crystal	case	functional	remark	energy above the polar Pca2_1 film [meV per formula unit]
antipolar orthorhombic (Pbca) Hf0.5Zr0.5O2 with Ce on 12.5% of the cation sites	clamped to the polar phase's (111) plane at -2% biaxial strain, in its own lowest orientation, one quasi-random Hf14Zr14Ce4O64 cell	LDA	not checked against measurements	-9.4
polar orthorhombic HfO2 (space group Pca2_1) with 6.25% of the cations replaced by Al and 6.25% by Ta	on a (001) polar-phase template at 0% epitaxial strain, in its own energetically favored orientation, one Hf28Al2Ta2O64 quasirandom configuration	HSE06 on r²SCAN+rVV10 geometries	not checked against measurements	-0.1
polar orthorhombic (Pca21) HfO2 with La on 6.25% of the cation sites and compensating vacancies on 1.56% of the O sites	clamped to the polar phase's (111) plane at 0% biaxial strain, in its own lowest orientation, one quasi-random Hf30La2O63 cell	r2SCAN	not checked against measurements	0.0
monoclinic P21/c ZrO2 with 6.25% cation-site Sr doping and 3.12% of O sites vacant for charge compensation	on a (001) polar-phase template at +2% epitaxial strain, in its own energetically favored orientation, one Zr30Sr2O62 quasirandom configuration	PBEsol	not checked against measurements; the monoclinic phase is strongly distorted	-44.7
antipolar orthorhombic (Pbca) ZrO2 with La on 6.25% of the cation sites and compensating vacancies on 1.56% of the O sites	clamped to the polar phase's (111) plane at -1% biaxial strain, in its own lowest orientation, one quasi-random Zr30La2O63 cell	PBEsol	not checked against measurements	-3.4
antipolar orthorhombic (Pbca) Hf0.5Zr0.5O2 with Sr on 3.12% of the cation sites and compensating vacancies on 1.56% of the O sites	clamped to the polar phase's (111) plane at -1% biaxial strain, in its own lowest orientation, one quasi-random Zr16Hf15SrO63 cell	LDA	not checked against measurements	-18.2
polar o-ZrO2 with 12.5% of the cations replaced by Ce	on a (001) polar-phase template at 0% epitaxial strain, in its own energetically favored orientation, one Zr28Ce4O64 quasirandom configuration	HSE06 on r²SCAN+rVV10 geometries	not checked against measurements	0.0
monoclinic P21/c HfO2 with 6.25% cation-site Ca doping and 3.12% of O sites vacant for charge compensation	on a (001) polar-phase template at 0% epitaxial strain, in its own energetically favored orientation, one Hf30Ca2O62 quasirandom configuration	r2SCAN	not checked against measurements	-30.9
monoclinic P21/c Hf0.5Zr0.5O2 with 6.25% cation-site Er doping and 1.56% of O sites vacant for charge compensation	on a (001) polar-phase template at -2% epitaxial strain, in its own energetically favored orientation, one Hf15Zr15Er2O63 quasirandom configuration	r2SCAN	not checked against measurements	-30.9
Pca2₁ Hf0.5Zr0.5O2 with 12.5% Gd on cation sites, compensated by vacancies on 3.12% of O sites	on a (001) polar-phase template at -2% epitaxial strain, in its own energetically favored orientation, one Hf14Zr14Gd4O62 quasirandom configuration	PBEsol	not checked against measurements	-23.0
polar orthorhombic (Pca21) ZrO2 with Zn on 3.12% of the cation sites and compensating vacancies on 1.56% of the O sites	clamped to the polar phase's (111) plane at -2% biaxial strain, in its own lowest orientation, one quasi-random Zr31ZnO63 cell	PBEsol	not checked against measurements	0.0
polar orthorhombic HfO2 (space group Pca2_1) with 6.25% of the cations replaced by Y and 6.25% by Ta	on a (001) polar-phase template at -2% epitaxial strain, in its own energetically favored orientation, one Hf28Y2Ta2O64 quasirandom configuration	r²SCAN+rVV10	not checked against measurements	-23.7
monoclinic P21/c ZrO2 with 12.5% cation-site La doping and 3.12% of O sites vacant for charge compensation	on a (001) polar-phase template at 0% epitaxial strain, in its own energetically favored orientation, one Zr28La4O62 quasirandom configuration	r²SCAN+rVV10	not checked against measurements; the polar phase is strongly distorted	11.8
antipolar orthorhombic (Pbca) Hf0.5Zr0.5O2 with N on 3.12% of the anion sites and compensating vacancies on 1.56% of the O sites	clamped to the polar phase's (111) plane at -2% biaxial strain, in its own lowest orientation, one quasi-random Hf16Zr16O61N2 cell	PBEsol	not checked against measurements	-12.5
orthorhombic Pca2₁ ZrO2	in-plane lattice fixed to the polar phase's (101) plane at -1% biaxial strain, most stable orientation of this phase	r2SCAN	not checked against measurements	0.0
monoclinic P21/c ZrO2 with 6.25% cation-site Ga doping and 1.56% of O sites vacant for charge compensation	on a (111) polar-phase template at +2% epitaxial strain, in its own energetically favored orientation, one Zr30Ga2O63 quasirandom configuration	HSE06 on r²SCAN+rVV10 geometries	not checked against measurements	4.9
polar orthorhombic (Pca21) ZrO2 with Nd on 6.25% of the cation sites and compensating vacancies on 1.56% of the O sites	clamped to the polar phase's (111) plane at -2% biaxial strain, in its own lowest orientation, one quasi-random Zr30Nd2O63 cell	LDA	not checked against measurements	0.2
anion-doped polar o-HfO2 with 3.12% of the anion sites occupied by N and 1.56% of the O sites vacant as charge compensation	in its most stable orientation for a coherent match to the (001) plane of the polar polymorph under 0% biaxial strain, Hf32O61N2 supercell	PBEsol	not checked against measurements	0.0
monoclinic P21/c HfO2 with 6.25% cation-site Sc doping and 1.56% of O sites vacant for charge compensation	on a (001) polar-phase template at -1% epitaxial strain, in its own energetically favored orientation, one Hf30Sc2O63 quasirandom configuration	r2SCAN	not checked against measurements	-50.4
Pca2₁ Hf0.5Zr0.5O2 with 3.12% Ba on cation sites, compensated by vacancies on 1.56% of O sites	on a (001) polar-phase template at +1% epitaxial strain, in its own energetically favored orientation, one Zr16Hf15BaO63 quasirandom configuration	LDA	not checked against measurements	-5.4
monoclinic (P21/c) ZrO2 with Ba on 6.25% of the cation sites and compensating vacancies on 3.12% of the O sites	clamped to the polar phase's (111) plane at +2% biaxial strain, in its own lowest orientation, one quasi-random Zr30Ba2O62 cell	PBEsol	not checked against measurements; the polar phase is strongly distorted	-5.5
Mg-doped, O-deficient tetragonal HfO2 (P42/nmc) with Mg on 6.25% of cation sites and compensating vacancies on 3.12% of O sites	on a (111) polar-phase template at +2% epitaxial strain, in its own energetically favored orientation, one Hf30Mg2O62 quasirandom configuration	r²SCAN+rVV10	this method missed its lab check; the tetragonal cell is distorted, and is tetragonal only on average	1.0